We ran harmonic transition-state theory on r2SCAN+rVV10//rev-vdW-DF2 on the decomposition of surface-bound N$_{2}$O to surface-bound N$_{2}$ and O on Mo(110) with 10.7 coadsorbed CO per nm² (in-plane cell area 1.12 nm²) (remark: the same calculation in rev-vdW-DF2 missed its lab check on clean surfaces' barriers; the layer rearranges into a higher form than its reference, and a lower one may exist; any barrier to entering the layer is left out) and found that its base-10 logarithm of the reaction probability per incident gas molecule at 300 °C, if not blocked by the layer is 0.0.
When the reaction Ir(Me-amd)(CO)2* → Ir(Me-amd)(CO)* + CO* on Ir(111) precovered with 7.4 Si per nm² (1.61 nm² cell, Me-amd: N,N'-dimethylacetamidinate) is calculated with harmonic transition-state theory on r2SCAN+rVV10//rev-vdW-DF2 (remark: the same calculation in rev-vdW-DF2 missed its lab check on clean surfaces' barriers; the barrier may be far too high, as the path may not begin at the reactant's lowest pose; may be too fast, as any rise to the separated fragments isn't counted), the log₁₀ of the surface reaction probability per collision from the gas phase at 300 °C is 0.0.